Calculated properties

r2SCAN+SOC predicts that intermetallic CaAg2In (Fm-3m) (remark: doubtful) has an avg. Fermi velocity vF of 8.181 10⁵ m/s.
r2SCAN+rVV10 gives Mg3Mn3Se4Te2 (P3m1) (remark: not the ground state) a formation enthalpy of -1.02 eV atom⁻¹.
r2SCAN meta-GGA predicts that Zr3C2 (R-3m) has a bulk resistivity at room temperature of 22.1 μΩ cm.
HSE06 hybrid DFT predicts that ZnGeN2 (R-3m) has a theoretical VBM–CBM gap of 2.15 eV. Experimentally, ZnGeN2 (Pna21) has a band gap of 3.2 eV.
PET-OMat-S (machine-learned potential) predicts that infinite-layer LaNiO2 (-0.8% equibiaxial strain in (001)) has a strain energy per atom of 1.932 meV per atom and an avg. in-plane stress (+ = tension) of -2.993 GPa.
PET-OMat-S (machine-learned potential) gives In2GaP2Sb (I-4m2) a minimum optical phonon frequency ω_min at the Γ point (imaginary modes negative) of 44.19 1/cm, an orientation-averaged phonon thermal conductivity at 300 K of 8.641 W/(m K), a lattice thermal conductivity perpendicular to the c axis at 300 K of 10.23 W/(m K) and a directionally averaged lattice thermal conductivity at 300 K without isotope scattering of 8.715 W/(m K).
LAK predicts that intermetallic LiHfPtTl (F-43m) has a theoretical VBM–CBM gap of 1.03 eV.
optB88-vdW predicts that Cu2ZnZrSe4 (I-42m) has a theoretical VBM–CBM gap of 0.74 eV.
MS-PBEl gives InAl4PSb4 (R3m) a volume per atom of 29.1 Å³ per atom.
BEEF-vdW gives MgSbO2F (P21/m) (-1% uniaxial strain parallel to [001]) a volume per atom of 14.4 Å³ per atom.
PET-OMAD-S (machine-learned potential) gives MgTl2Se4 (magnesium thallium selenide) (P-42m) a second-order elastic constant C44 of 19.81 GPa, a Poisson's ratio from the Hill-averaged bulk and shear moduli of 0.285, a longitudinal sound speed in the polycrystalline material of 2.711 km s⁻¹, a transverse acoustic velocity vT in polycrystalline form of 1.486 km s⁻¹ and an elastic Debye temperature θD of 161.3 K.
DFT (PBEsol) gives Cu2ZnSnS3Se (P1) ([010] axis strained by +2%, remaining dimensions unchanged) (remark: without LO-TO splitting) an ω_max(Γ) of 318 1/cm.
MS-B86bl predicts that Mn2P (P4/nmm) (remark: not the ground state) has a density of states within about 0.2 eV of the Fermi energy of 0.378 states/eV per atom, a degree of spin polarisation around EF of -30.00 % and a maximum local spin moment of 3.110 Bohr magnetons. When Mn2P (hexagonal, P-62m) is measured, the ordered moment is 0.02 μB (for Mn, 4.2 K, Mn I site).
BLYP gives CdPtSn2O6 (cadmium platinum tin oxide) (Cmmm) (-0.75% uniaxial strain parallel to [001]) a volume per atom of 13.9 Å³ per atom.
rVV10 predicts that K2ThBr6 (potassium thorium bromide) (P-31m) (+1% uniaxial strain parallel to [11-20]) has a volume per atom of 39.0 Å³ per atom.
rSCAN gives Sc3Se2S (Immm) ([001] axis strained by +2%, remaining dimensions unchanged) a theoretical VBM–CBM gap of 0.00 eV.